Computed values

Crystal & Space group & Theory & Heat of formation [eV per atom] & lab value \\
\hline
NiP2 & P21/c & r2SCAN meta-GGA & -0.43 & NiP2 (C2/c): formation enthalpy -129.3 kJ/mol (298 K, relative to white phosphorus) \\